{"formula": "Ta3Cu2Al3 intermetallic", "sg": "P3m1", "xc": "EAM (force field)", "remark": "without LO-TO splitting", "top zone-centre optical mode [cm⁻¹]": 258}
{"formula": "magnesium cadmium zinc oxide (Mg3CdZn4O8)", "sg": "P3m1", "case": "neutral V_Mg center (site 1 of 3), periodic cell with 48 atoms", "xc": "r2SCAN", "remark": "doubtful: the moment doesn't fit the electron count, so bands are partly filled on this k-mesh", "total magnetization of the cell [μB]": 1.757, "largest atomic spin magnetic moment [μB]": 0.321}
{"formula": "In2GaAsSb2 (100)", "sg": "I-4m2", "case": "film thickness 11.0 Å", "xc": "HISS+SOC", "electron affinity [eV]": 3.84}
{"formula": "YbPt2", "sg": "Fd-3m", "case": "neutral Pt vacancy, 24-atom cell, Yb-rich", "xc": "HSE06", "remark": "doubtful: it includes the strain energy of another functional's geometry", "formation energy [eV]": 0.90}
{"formula": "wurtzite-stannite CZGeS", "sg": "Pmn21", "xc": "AM05", "theoretical largest eigenvalue gap in the neighborhood of the Fermi level [eV]": 0.617, "theoretical energy gap between occupied and unoccupied states [eV]": 0.617, "experimental value": "band gap = 2.25 eV (wurtz-stannite, direct)"}
{"formula": "silver tin selenide (Ag2SnSe3)", "sg": "Fdd2", "case": "(010) face, film thickness 6.4 Å", "xc": "LDA", "remark": "doubtful: it includes the strain energy of another functional's geometry", "surface energy per unit area [J m⁻²]": 0.46}
{"formula": "magnesium mercury sulfide (MgHgS2)", "sg": "Pmc21", "case": "(010) face, film thickness 14.0 Å", "xc": "r2SCAN+rVV10", "valence band maximum below the vacuum level [eV]": 6.46}
{"formula": "fcc Ir", "sg": "Fm-3m", "case": "Er substituting for Ir, 1 in 27", "xc": "HSEsol", "remark": "doubtful", "total magnetization of the cell [μB]": 2.201}
{"formula": "magnesium germanium nitride", "sg": "I-42d", "xc": "HSE06", "unit-cell parameter a [Å]": 4.676, "c [Å]": 8.547, "mass per unit volume [g/cm^3]": 4.441, "mean NN distance [Å]": 1.919, "minimum distance between any two atoms [Å]": 1.864, "experimental value": "MgGeN2 (Pna21): density = 4.41 g/cm³ (X-ray density, X-ray powder diffraction)"}
{"formula": "barium tin chloride (Ba3SnCl2)", "sg": "Immm", "xc": "MS-B86bl", "theoretical bandgap energy [eV]": 0.00}
{"formula": "Nb3Br8", "case": "sheet", "xc": "HSE06", "remark": "doubtful", "E_vac − EF [eV]": 4.51}
{"formula": "MoRu2Ni", "sg": "Imm2", "case": "(100) surface, 4.1 Å film", "xc": "HSE06", "theoretical bandgap energy [eV]": 0.00}
{"formula": "zirconium niobium nitride (ZrNb2N3)", "sg": "R32", "case": "C_N center, doped with 16.7% carbon", "xc": "MS2", "electronic DOS in a window of about ±0.4 eV centered on the Fermi energy [states/eV per atom]": 0.367}
{"formula": "Zn2SnSe4", "sg": "P-42m", "case": "neutral Zn vacancy, 28-atom cell", "xc": "PBEsol+SOC", "total magnetization of the cell [μB]": 1.982, "largest atomic spin magnetic moment [μB]": 0.267, "maximum absolute m_orb over all atomic sites [μB]": 0.013}
{"formula": "ZnSn2 intermetallic", "sg": "Fm-3m", "case": "Li_Zn center, 1-in-8 replacement", "xc": "PBEsol", "remark": "doubtful", "electronic DOS in a window of about ±0.4 eV centered on the Fermi energy [states/eV per atom]": 0.329}
{"formula": "platinum tin telluride (PtSnTe)", "sg": "Pca21", "case": "(100) face, film thickness 6.5 Å", "xc": "r2SCAN", "surface energy per unit area [J m⁻²]": 0.74}